Computed values

When monoclinic Pb3WO6 (space group Pc) is calculated with r2SCAN meta-GGA, the crystallographic density Dx is 9.19 g/cm3, the energy relative to competing phases is 27 meV per atom and the cohesive energy (E_coh) is 5.07 eV/atom.
When tetragonal CsCd2 (space group I4/mmm) is calculated with r2SCAN meta-GGA, the crystallographic density Dx is 4.96 g/cm3, the cohesive energy (E_coh) is 0.98 eV/atom and the total DOS at the Fermi energy is 0.188 per eV per atom.
We ran r2SCAN meta-GGA on rhombohedral KZn2(BO3)Cl2 (space group R32) and found that its crystallographic density Dx is 2.67 g/cm3, its energy relative to competing phases is -13 meV per atom and its cohesive energy (E_coh) is 4.39 eV/atom.
We ran r2SCAN meta-GGA on cubic Ti2CH (space group Fd-3m) and found that its crystallographic density Dx is 4.57 g/cm3, its cohesive energy (E_coh) is 5.59 eV/atom and its total DOS at the Fermi energy is 0.45 per eV per atom.
We ran GGA-PBE on orthorhombic LaPS (space group Pnma) and found that its crystallographic density Dx is 4.92 g/cm3, its energy relative to competing phases is 92 meV per atom and its cohesive energy (E_coh) is 5.17 eV/atom.
We ran r2SCAN+rVV10 on LiClO4 (space group Cmcm) and found that its crystallographic density Dx is 2.69 g/cm3 and its cohesive energy (E_coh) is 3.10 eV/atom. When LiClO4 (orthorhombic, Pnma) is measured, the density is 2.428 g/cm³.
We ran r2SCAN meta-GGA on tetragonal Rb2AuAlAs2 (space group P42/m) and found that its crystallographic density Dx is 4.93 g/cm3, its energy relative to competing phases is -4 meV per atom and its cohesive energy (E_coh) is 3.02 eV/atom.
When hexagonal KLiBeF4 (space group P63) is calculated with r2SCAN meta-GGA, the crystallographic density Dx is 2.32 g/cm3, the energy relative to competing phases is -1 meV per atom and the cohesive energy (E_coh) is 4.72 eV/atom.
When LiEu2Pt3 (space group R-3m) is calculated with r2SCAN meta-GGA, the crystallographic density Dx is 13.09 g/cm3, the energy relative to competing phases is -30 meV per atom, the cohesive energy (E_coh) is 4.79 eV/atom and the total DOS at the Fermi energy is 0.79 per eV per atom.
We ran r2SCAN meta-GGA on cubic RbCdCl3 (space group Pm-3m) and found that its crystallographic density Dx is 3.57 g/cm3, its energy relative to competing phases is 18 meV per atom and its cohesive energy (E_coh) is 2.89 eV/atom.
When BaNi2Si2O8 (space group P-1) is calculated with r2SCAN+U, the crystallographic density Dx is 4.59 g/cm3 and the energy relative to competing phases is 88 meV per atom.
When MnP-type PtGe (space group Pnma) is calculated with r2SCAN meta-GGA, the crystallographic density Dx is 13.54 g/cm3, the energy relative to competing phases is -32 meV per atom, the cohesive energy (E_coh) is 5.25 eV/atom and the total DOS at the Fermi energy is 0.24 per eV per atom.
We ran r2SCAN+D4 on AgLaOS (space group P4/nmm) and found that its crystallographic density Dx is 6.59 g/cm3 and its energy relative to competing phases is -22 meV per atom. Measurements on it find a density of 6.3 g/cm³ (directly measured, not from X-ray cell, measured density).
We ran r2SCAN meta-GGA on rhombohedral Cu3Ni4O7 (space group R3) and found that its crystallographic density Dx is 6.96 g/cm3, its energy relative to competing phases is 93 meV per atom and its cohesive energy (E_coh) is 4.49 eV/atom.
We ran r2SCAN meta-GGA on LaRh3Ge2 (space group Imma) and found that its crystallographic density Dx is 9.43 g/cm3, its energy relative to competing phases is -49 meV per atom, its cohesive energy (E_coh) is 5.58 eV/atom and its total DOS at the Fermi energy is 0.16 per eV per atom.
We ran r2SCAN+U on orthorhombic KNiF4 (space group Cmcm) and found that its crystallographic density Dx is 3.42 g/cm3.
We ran HSE06 hybrid DFT on Ba3Tm2O6 (space group R-3c) and found that its crystallographic density Dx is 7.36 g/cm3 and its energy relative to competing phases is 11 meV per atom.
When orthorhombic KFeF4 (space group Cmc21) is calculated with r2SCAN+rVV10, the crystallographic density Dx is 3.29 g/cm3, the energy relative to competing phases is 12 meV per atom and the cohesive energy (E_coh) is 4.41 eV/atom.
When AuGaCl5 (space group C2) is calculated with r2SCAN+D4, the crystallographic density Dx is 3.65 g/cm3 and the energy relative to competing phases is 23 meV per atom.
When rhombohedral ZnNi3O6 (space group R3) is calculated with r2SCAN+U, the crystallographic density Dx is 6.08 g/cm3 and the energy relative to competing phases is 68 meV per atom.
We ran r2SCAN+U on orthorhombic Tl3CoO6 (space group Cmc21) and found that its crystallographic density Dx is 9.43 g/cm3, its energy relative to competing phases is 98 meV per atom and its total DOS at the Fermi energy is 0.02 per eV per atom.
When triclinic BaFeGaSe4 (space group P1) is calculated with r2SCAN+rVV10, the crystallographic density Dx is 4.89 g/cm3 and the cohesive energy (E_coh) is 4.12 eV/atom.
We ran GGA-PBE on SrCu3O4 (space group Pm-3n) (no spin) and found that its crystallographic density Dx is 6.04 g/cm3, its cohesive energy (E_coh) is 4.18 eV/atom and its total DOS at the Fermi energy is 0.44 per eV per atom.
When monoclinic Cu2CoO3 (space group C2/m) is calculated with r2SCAN+U, the crystallographic density Dx is 6.52 g/cm3 and the energy relative to competing phases is 104 meV per atom.